* beta-Ga$_2$O$_3$ (C2/m) containing 3.2×10²¹ manganese atoms per cubic centimeter in place of 8.33% of its gallium atoms, neutral dopants periodically arranged on C$_s$ sites with 6-fold oxygen coordination, undoped lattice constants from r2SCAN, SOC omitted: HSE06 on r2SCAN geometries (remark: not checked against measurements; another form is close in energy, and other methods may prefer it) theoretical average energy of the lowest majority-spin Mn d gap state above the VB edge 1.22 eV, theoretical bottom of the lowest majority-spin Mn d level in the gap (above the valence band edge) 1.10 eV, theoretical top of the lowest majority-spin Mn d-derived in-gap level above the valence band maximum 1.44 eV, lowest majority-spin Mn-d gap level occupancy 100 %, share on Mn of the lowest majority-spin Mn d level in the gap 46 %
* Ia-3 phase of In$_2$O$_3$ with manganese incorporated at 3.12% of its indium sites (9.5×10²⁰ dopants per cm³), neutral dopant in a periodic supercell, site coordinated by 6 O, undoped r2SCAN lattice parameters, site symmetry 2, without SOC: r2SCAN (remark: not checked against measurements; another form is close in energy, and other methods may prefer it) theoretical average energy of the lowest majority-spin Mn d gap state above the VB edge 0.15 eV, theoretical bottom of the lowest majority-spin Mn d level in the gap (above the valence band edge) 0.11 eV, theoretical top of the lowest majority-spin Mn d-derived in-gap level above the valence band maximum 0.21 eV, lowest majority-spin Mn-d gap level occupancy 100 %, share on Mn of the lowest majority-spin Mn d level in the gap 35 %